First-principles data

At the r²SCAN level, Ni1 Sc6 Te2 (P-62m, hexagonal) (remark: the magnetic order is undecided) shows a site magnetic moment (max.) of 0.06 μ_B, a saturation magnetisation μ_0M_s of 0.04 T, an absolute spin polarisation at the Fermi level of 19 % and an energetic preference for ferromagnetism over the lowest-lying alternative ordering of 1 meV per magnetic atom.
According to r²SCAN, Ga1 Ni1 Pt2 (I4/mmm, tetragonal) has a site magnetic moment (max.) of 0.87 μ_B, a saturation magnetisation μ_0M_s of 0.00 T, an absolute spin polarisation at the Fermi level of 0.0 % and an energetic preference for ferromagnetism over the lowest-lying alternative ordering of -25 meV per magnetic atom.